Crystal, System, Method, Remark, Result
CNH* → NH* + C* on Ni/Si-terminated NiSi(111), -, r²SCAN+rVV10//rev-vdW-DF2, the same calculation in rev-vdW-DF2 missed its lab check, reaction barrier measured from the adsorbed reactant 1.42 eV
CH3C(C)C(C)CH3* → CH3C(C)C(C)CH2* + H* on Ru(10-11), -, r²SCAN+rVV10//rev-vdW-DF2, the same calculation in rev-vdW-DF2 missed its lab check, reaction barrier measured from the adsorbed reactant 0.86 eV
MoHI3* → MoI3* + H* on Mo(110), -, rev-vdW-DF2, this method missed its lab check, reaction barrier measured from the adsorbed reactant 0.30 eV
decomposition of surface-bound SiH2Cl2 to SiHCl2* and H* on Ru/Si-terminated CsCl-type RuSi (110), -, r²SCAN+rVV10//rev-vdW-DF2, the same calculation in rev-vdW-DF2 missed its lab check; it probably has a faster way to split, reaction barrier measured from the adsorbed reactant 0.39 eV; E_TS − E(gas-phase reactant) -1.51 eV
HCOOH* → COOH* + H* on Ir(111) already carrying 11.6 × 10¹⁴ F adatoms/cm², 1.03 nm² cell, RPBE//rev-vdW-DF2, -, "reaction barrier measured from the adsorbed reactant 0.96 eV; E_a of the reverse step, with the products adsorbed apart as the reference 0.98 eV; change in apparent activation energy relative to the clean surface, both measured from the gas phase -0.60 eV"
the reaction CH3C(CH2)CH2* → tmm* + H* on Cu(111), tmm: trimethylenemethane, rev-vdW-DF2, this method missed its lab check, reaction barrier measured from the adsorbed reactant 1.05 eV
decomposition of chemisorbed or physisorbed Hf(NH2)Cl4 to surface-bound Hf(NH)Cl4 and H on Hf/N-terminated HfN(100), -, r²SCAN+rVV10//rev-vdW-DF2, the same calculation in rev-vdW-DF2 missed its lab check; the program warned about an electronic state, reaction barrier measured from the adsorbed reactant 1.38 eV
the reaction AlH(CH3)2* → Al(CH3)2* + H* on Al/Ni-terminated NiAl(110) precovered with 12.8 Al per nm², 0.94 nm² cell, optB88-vdW//rev-vdW-DF2, the same calculation in rev-vdW-DF2 missed its lab check on clean surfaces' barriers; the surface itself rearranges; the top lies below the separated reactants or products, "reaction barrier measured from the adsorbed reactant 0.20 eV; E_TS − E(gas-phase reactant) -1.23 eV; change in apparent activation energy relative to the clean surface, both measured from the gas phase 0.41 eV"
the reaction Al(Me-amd)(C2H5)2* → Al(Me-amd)(C2H5)* + C2H5* on Al/Sc-terminated Al3Sc(111), "Me-amd: N,N'-dimethylacetamidinate", RPBE//rev-vdW-DF2, "the reactant is unbound in this method, so this means little", reaction barrier measured from the adsorbed reactant 0.58 eV
dissociation of adsorbed SiClCH2CHCH2 into adsorbed SiCH2CHCH2 and an adsorbed Cl atom on Ni-terminated δ-Ni2Si(100) (axes b < a < c), -, optB88-vdW//rev-vdW-DF2, the same calculation in rev-vdW-DF2 missed its lab check, reaction barrier measured from the adsorbed reactant 0.35 eV
"loss of one H atom from adsorbed CoH(PF3)2 to the surface, forming Co(PF3)2* and H*, on Si-terminated CoSi2(111)", -, RPBE//rev-vdW-DF2, -, reaction barrier measured from the adsorbed reactant 0.08 eV
the reaction cod* → cyclo[CH2CH2CHCHCH2CHCHCH]* + H* on Rh(111), "cod: 1,5-cyclooctadiene", rev-vdW-DF2, this method missed its lab check, reaction barrier measured from the adsorbed reactant 0.23 eV; E_TS − E(gas-phase reactant) -1.83 eV
reaction Ir(EtCp)(cod)* → Ir(cyclo[CH2CH2CHCHCH2CHCHCH])(EtCp)* + H* on Al/Ir-terminated IrAl(110) precovered with 4.5 Al per nm², "1.79 nm² cell, cod: 1,5-cyclooctadiene", r²SCAN+rVV10//rev-vdW-DF2, the same calculation in rev-vdW-DF2 missed its lab check on clean surfaces' barriers, reaction barrier measured from the adsorbed reactant 0.87 eV; E_TS − E(gas-phase reactant) -2.27 eV
the reaction cyclo[CH2CH2CH2CH2CH]* → cyclo[CH2CH2CH2CHCH]* + H* on Si-terminated IrSi(011) (axes b < a < c), -, RPBE//rev-vdW-DF2, -, reaction barrier measured from the adsorbed reactant 1.04 eV
reaction Ni(tmeda)* → Ni* + tmeda* on Si-terminated NiSi2(111), tmeda: tetramethylethylenediamine, r²SCAN+rVV10//rev-vdW-DF2, the same calculation in rev-vdW-DF2 missed its lab check, reaction barrier measured from the adsorbed reactant 0.50 eV
surface reaction Hacac(ads) → acac(ads) + H(ads) on Co(0001), "Hacac: acetylacetone (enol), acac: acetylacetonate", r²SCAN+rVV10//rev-vdW-DF2, the same calculation in rev-vdW-DF2 missed its lab check, reaction barrier measured from the adsorbed reactant 0.80 eV; E_TS − E(gas-phase reactant) -0.52 eV
dissociation of adsorbed SiF2 into SiF* and F* on Si-terminated t-MoSi2(112) (tetragonal), -, rev-vdW-DF2, this method missed its lab check; the surface itself rearranges, reaction barrier measured from the adsorbed reactant 0.62 eV; E_TS − E(gas-phase reactant) -1.16 eV
(CH3)3CNH2* → (CH3)3CNH* + H* on W(110), -, RPBE//rev-vdW-DF2, -, reaction barrier measured from the adsorbed reactant 0.98 eV; E_TS − E(gas-phase reactant) 0.55 eV
dissociation of SiH2N(C(CH3)(NCH3))(CH3)* into Me-amd* and SiH2* on the Si-terminated (011) surface of MnP-type RhSi (axes b < a < c), "Me-amd: N,N'-dimethylacetamidinate", rev-vdW-DF2, this method missed its lab check, reaction barrier measured from the adsorbed reactant 0.52 eV
"H–O bond cleavage in adsorbed OH, leaving H* and O*, on Mo5Si3(110) with Si termination", -, optB88-vdW//rev-vdW-DF2, the same calculation in rev-vdW-DF2 missed its lab check, reaction barrier measured from the adsorbed reactant 0.98 eV
bond scission in MoO(NH3)Cl3* to give MoOCl3* and NH3* on a β-Mo2N(001) slab terminated by Mo and N atoms, -, RPBE//rev-vdW-DF2, "only an estimate, as no saddle converged", reaction barrier measured from the adsorbed reactant 0.73 eV
reaction Al(dmap)(CH3)2* → Al(dmap)(CH3)* + CH3* on Al-terminated θ-CuAl2(001), dmap: 1-dimethylamino-2-propoxide, rev-vdW-DF2, this method missed its lab check, reaction barrier measured from the adsorbed reactant 0.33 eV; E_TS − E(gas-phase reactant) -1.32 eV
Ta(CH3OH)(CH3O)(NH)* → Ta(CH3O)(NH)* + CH3OH* on the N-terminated ε-TaN(10-11) surface, -, RPBE//rev-vdW-DF2, -, reaction barrier measured from the adsorbed reactant 0.35 eV
Ta(CH3)Br4(a) → TaBr4(a) + CH3(a) at the Al-terminated Al3Ta(110) surface, -, r²SCAN+rVV10//rev-vdW-DF2, the same calculation in rev-vdW-DF2 missed its lab check, reaction barrier measured from the adsorbed reactant 0.55 eV